Computed values

According to r2SCAN, tetragonal BaSn2 in I4_1/amd, tetragonal has a field gradient Vzz (Ba) of -1.27 ×10²¹ V/m², a field gradient's asymmetry (Ba) of 0.00, a quadrupole coupling size (Ba) of 7.26 MHz, a highest NQR line (Ba) of 3.63 MHz, a field gradient Vzz (Sn) of -15.8 ×10²¹ V/m² and a field gradient's asymmetry (Sn) of 0.72.
At the r2SCAN level, tetragonal NiRh2Pt9 in P4/mmm, tetragonal shows a field gradient Vzz (Ni) of -4.73 ×10²¹ V/m², a field gradient's asymmetry (Ni) of 0.00, a quadrupole coupling size (Ni) of 18.5 MHz, a highest NQR line (Ni) of 9.26 MHz, a field gradient Vzz (Rh) of -0.68 ×10²¹ V/m² and a field gradient's asymmetry (Rh) of 0.00.
At the r2SCAN level, orthorhombic Co2Ni in Pnma, orthorhombic shows a field gradient Vzz (Ni) of -0.51 ×10²¹ V/m², a field gradient's asymmetry (Ni) of 0.72, a quadrupole coupling size (Ni) of 2.00 MHz and a highest NQR line (Ni) of 1.08 MHz.
According to r²SCAN+rVV10, rhombohedral Fr2HCl in R-3m, rhombohedral has a field gradient Vzz (Fr) of -0.44 ×10²¹ V/m², a field gradient's asymmetry (Fr) of 0.00, a field gradient Vzz (H) of -0.013 ×10²¹ V/m², a field gradient's asymmetry (H) of 0.00, a quadrupole coupling size (H) of 0.0009 MHz and a highest NQR line (H) of 0.0007 MHz.
According to r²SCAN+U+rVV10, monoclinic Cu5MnBr12 in C2/m, monoclinic has a field gradient Vzz (Mn) of 5.57 ×10²¹ V/m², a field gradient's asymmetry (Mn) of 0.06, a quadrupole coupling size (Mn) of 44.5 MHz and a highest NQR line (Mn) of 13.3 MHz.
According to r2SCAN, Mg2CuAg in P4/mmm has a field gradient Vzz (Mg) of 0.05 ×10²¹ V/m², a field gradient's asymmetry (Mg) of 0.00, a quadrupole coupling size (Mg) of 0.222 MHz, a highest NQR line (Mg) of 0.067 MHz, a field gradient Vzz (Cu) of 0.60 ×10²¹ V/m² and a field gradient's asymmetry (Cu) of 0.00.
At the r2SCAN level, YAuZn4 in Cmcm shows a field gradient Vzz (Y) of 5.75 ×10²¹ V/m² and a field gradient's asymmetry (Y) of 0.81.
At the r²SCAN+U level, cubic Ba2MnPuO6 in Fm-3m, cubic shows a field gradient Vzz (Ba) of 0.37 ×10²¹ V/m², a field gradient's asymmetry (Ba) of 0.82, a quadrupole coupling size (Ba) of 2.10 MHz, a highest NQR line (Ba) of 1.16 MHz, a field gradient Vzz (Mn) of -0.31 ×10²¹ V/m² and a field gradient's asymmetry (Mn) of 0.40.
According to r2SCAN, tetragonal Hf2WAl in P4/mmm, tetragonal has a field gradient Vzz (Hf) of 3.19 ×10²¹ V/m², a field gradient's asymmetry (Hf) of 0.00, a quadrupole coupling size (Hf) of 260 MHz, a highest NQR line (Hf) of 55.7 MHz, a field gradient Vzz (W) of 18.5 ×10²¹ V/m² and a field gradient's asymmetry (W) of 0.00.
According to r²SCAN+rVV10, monoclinic CaGa2Cl8 in C2/c, monoclinic has a field gradient Vzz (Ca) of -0.86 ×10²¹ V/m², a field gradient's asymmetry (Ca) of 0.74, a quadrupole coupling size (Ca) of 0.851 MHz, a highest NQR line (Ca) of 0.172 MHz, a field gradient Vzz (Ga) of -1.38 ×10²¹ V/m² and a field gradient's asymmetry (Ga) of 0.71.
At the r2SCAN level, Ni14ZnSn in P4/mmm shows a field gradient Vzz (Zn) of -0.64 ×10²¹ V/m², a field gradient's asymmetry (Zn) of 0.00, a quadrupole coupling size (Zn) of 1.88 MHz, a highest NQR line (Zn) of 0.563 MHz, a field gradient Vzz (Sn) of 2.70 ×10²¹ V/m² and a field gradient's asymmetry (Sn) of 0.00.
According to r²SCAN+rVV10, C10H10AgF6N4PS in P21212 has a field gradient Vzz (Ag) of -3.83 ×10²¹ V/m², a field gradient's asymmetry (Ag) of 0.86, a field gradient Vzz (P) of 0.32 ×10²¹ V/m², a field gradient's asymmetry (P) of 0.16, a field gradient Vzz (S) of -28.6 ×10²¹ V/m² and a field gradient's asymmetry (S) of 0.57.
At the r²SCAN+rVV10 level, BiCdO2At in P21/m shows a field gradient Vzz (Bi) of -33.2 ×10²¹ V/m², a field gradient's asymmetry (Bi) of 0.65, a quadrupole coupling size (Bi) of 339 MHz, a highest NQR line (Bi) of 54.5 MHz, a field gradient Vzz (Cd) of 9.49 ×10²¹ V/m² and a field gradient's asymmetry (Cd) of 0.22.
According to r2SCAN, orthorhombic Sc3AgO in Cmcm, orthorhombic has a field gradient Vzz (Ag) of 9.06 ×10²¹ V/m², a field gradient's asymmetry (Ag) of 0.69, a field gradient Vzz (O) of 1.11 ×10²¹ V/m², a field gradient's asymmetry (O) of 0.17, a quadrupole coupling size (O) of 0.689 MHz and a highest NQR line (O) of 0.205 MHz.
At the r2SCAN level, monoclinic Sc6PTe5 in C2/m, monoclinic shows a field gradient Vzz (P) of 0.25 ×10²¹ V/m² and a field gradient's asymmetry (P) of 0.17.
According to r2SCAN, monoclinic Fe3Ni6Al in P2_1/m, monoclinic has a field gradient Vzz (Al) of 0.54 ×10²¹ V/m², a field gradient's asymmetry (Al) of 0.67, a quadrupole coupling size (Al) of 1.90 MHz and a highest NQR line (Al) of 0.531 MHz.
According to r²SCAN+rVV10, tetragonal Tl2CdSnTe4 in I-42m, tetragonal has a field gradient Vzz (Te) of 40.1 ×10²¹ V/m² and a field gradient's asymmetry (Te) of 0.47.
According to r2SCAN, orthorhombic YInGe in Cmcm, orthorhombic has a field gradient Vzz (Y) of 1.36 ×10²¹ V/m², a field gradient's asymmetry (Y) of 0.89, a field gradient Vzz (In) of -10.7 ×10²¹ V/m², a field gradient's asymmetry (In) of 0.44, a quadrupole coupling size (In) of 199 MHz and a highest NQR line (In) of 32.6 MHz.
At the r2SCAN level, orthorhombic Pd2PtB in Imm2, orthorhombic shows a field gradient Vzz (Pd) of -2.09 ×10²¹ V/m², a field gradient's asymmetry (Pd) of 0.84, a quadrupole coupling size (Pd) of 33.3 MHz, a highest NQR line (Pd) of 9.05 MHz, a field gradient Vzz (B) of 0.53 ×10²¹ V/m² and a field gradient's asymmetry (B) of 0.53.
According to r²SCAN+rVV10, monoclinic Li2In2Se3S in C2, monoclinic has a field gradient Vzz (Li) of -0.048 ×10²¹ V/m², a field gradient's asymmetry (Li) of 0.49, a quadrupole coupling size (Li) of 0.046 MHz, a highest NQR line (Li) of 0.024 MHz, a field gradient Vzz (In) of -0.56 ×10²¹ V/m² and a field gradient's asymmetry (In) of 0.67.
At the r²SCAN+rVV10 level, CsTl2BS3 in P21/m shows a field gradient Vzz (Cs) of 4.54 ×10²¹ V/m², a field gradient's asymmetry (Cs) of 0.77, a quadrupole coupling size (Cs) of 0.376 MHz, a highest NQR line (Cs) of 0.076 MHz, a field gradient Vzz (Tl) of -13.8 ×10²¹ V/m² and a field gradient's asymmetry (Tl) of 0.82.
At the r2SCAN level, tetragonal NbV3Cr4 in P4/mmm, tetragonal shows a field gradient Vzz (Nb) of -2.02 ×10²¹ V/m², a field gradient's asymmetry (Nb) of 0.00, a quadrupole coupling size (Nb) of 15.6 MHz, a highest NQR line (Nb) of 2.61 MHz, a field gradient Vzz (Cr) of -0.70 ×10²¹ V/m² and a field gradient's asymmetry (Cr) of 0.31.
At the r²SCAN+rVV10 level, triclinic C17H13CuIN3S in P-1, triclinic shows a field gradient Vzz (Cu) of 5.27 ×10²¹ V/m², a field gradient's asymmetry (Cu) of 0.07, a quadrupole coupling size (Cu) of 28.0 MHz, a highest NQR line (Cu) of 14.0 MHz, a field gradient Vzz (S) of 19.1 ×10²¹ V/m² and a field gradient's asymmetry (S) of 0.26.
At the r2SCAN level, rhombohedral RhRuF6 in R-3, rhombohedral shows a field gradient Vzz (F) of 16.6 ×10²¹ V/m² and a field gradient's asymmetry (F) of 0.49.
At the r²SCAN+rVV10 level, rhombohedral NbHTeSe in R3m, rhombohedral shows a field gradient Vzz (Nb) of -2.73 ×10²¹ V/m², a field gradient's asymmetry (Nb) of 0.00, a quadrupole coupling size (Nb) of 21.1 MHz, a highest NQR line (Nb) of 3.52 MHz, a field gradient Vzz (H) of -0.60 ×10²¹ V/m² and a field gradient's asymmetry (H) of 0.00.
At the r²SCAN+rVV10 level, cubic Cs2TiCl6 in Fm-3m, cubic shows a field gradient Vzz (Cs) of 0.00 ×10²¹ V/m², a field gradient Vzz (Ti) of 0.00 ×10²¹ V/m², a field gradient Vzz (Cl) of 7.86 ×10²¹ V/m², a field gradient's asymmetry (Cl) of 0.00, a quadrupole coupling size (Cl) of 15.5 MHz and a highest NQR line (Cl) of 7.76 MHz.
At the r²SCAN+rVV10 level, BaSe2F10 in C2/c shows a field gradient Vzz (Ba) of -5.66 ×10²¹ V/m², a field gradient's asymmetry (Ba) of 0.83, a quadrupole coupling size (Ba) of 32.3 MHz, a highest NQR line (Ba) of 17.9 MHz, a field gradient Vzz (Se) of -20.0 ×10²¹ V/m² and a field gradient's asymmetry (Se) of 0.08.
According to r2SCAN, tetragonal La2Ni2Ga in P4/mbm, tetragonal has a field gradient Vzz (La) of 5.54 ×10²¹ V/m², a field gradient's asymmetry (La) of 0.79, a quadrupole coupling size (La) of 27.6 MHz, a highest NQR line (La) of 5.52 MHz, a field gradient Vzz (Ni) of 6.05 ×10²¹ V/m² and a field gradient's asymmetry (Ni) of 0.17.
At the r2SCAN level, monoclinic Mg2Ni2Al3 in C2/m, monoclinic shows a field gradient Vzz (Mg) of -1.67 ×10²¹ V/m², a field gradient's asymmetry (Mg) of 0.32, a quadrupole coupling size (Mg) of 8.05 MHz, a highest NQR line (Mg) of 2.37 MHz, a field gradient Vzz (Ni) of -3.37 ×10²¹ V/m² and a field gradient's asymmetry (Ni) of 0.24.
According to r2SCAN, BaLa2YRu in P4/mmm has a field gradient Vzz (Ba) of 2.77 ×10²¹ V/m², a field gradient's asymmetry (Ba) of 0.00, a quadrupole coupling size (Ba) of 15.8 MHz, a highest NQR line (Ba) of 7.89 MHz, a field gradient Vzz (La) of -2.90 ×10²¹ V/m² and a field gradient's asymmetry (La) of 0.84.
According to r²SCAN+U, AgCo(SO4)2 in P-1 has a field gradient Vzz (S) of -2.89 ×10²¹ V/m², a field gradient's asymmetry (S) of 0.27, a quadrupole coupling size (S) of 4.86 MHz and a highest NQR line (S) of 2.46 MHz.
According to r2SCAN, tetragonal HfCoSi in P4/nmm, tetragonal has a field gradient Vzz (Hf) of -9.29 ×10²¹ V/m², a field gradient's asymmetry (Hf) of 0.00, a quadrupole coupling size (Hf) of 757 MHz, a highest NQR line (Hf) of 162 MHz, a field gradient Vzz (Co) of -2.54 ×10²¹ V/m² and a field gradient's asymmetry (Co) of 0.00.